## solid Cu(C5H2F7N2)2 (C5H2F7N2 has SMILES N=C(C(F)=C([NH-])C(F)(F)F)C(F)(F)F), molecular solid, space group: P21/c, formula units per primitive cell: 4
r2SCAN+rVV10//rev-vdW-DF2 results
remark: the same calculation in rev-vdW-DF2 missed its lab check on differences between like compounds; melting and decomposition are ignored
log₁₀(P_sat/Pa) at 25 °C: -7.4
log₁₀(P_sat/Pa) at 50 °C: -5.5
log₁₀(P_sat/Pa) at 100 °C: -2.5
log₁₀(P_sat/Pa) at 150 °C: -0.1
sublimation temperature T_sub at a vapour pressure of 1 mmHg: 487 K

## solid Tm(C2H12B2N)3(thf) (C2H12B2N has SMILES [BH3-][N+]([BH3-])(C)C), molecular solid, space group: P21/c, formula units per primitive cell: 4
PBE0-D4//rev-vdW-DF2 results
remark: the same calculation in rev-vdW-DF2 missed its lab check on differences between like compounds; melting and decomposition are ignored; this method overstates metal-organics' vapor pressures, on average over tenfold
log₁₀(P_sat/Pa) at 25 °C: -3.9
log₁₀(P_sat/Pa) at 200 °C: 4.1
log₁₀(P_sat/Pa) at 250 °C: 5.4
log₁₀(P_sat/Pa) at 300 °C: 6.4
sublimation temperature T_sub at a vapour pressure of 1 mmHg: 413 K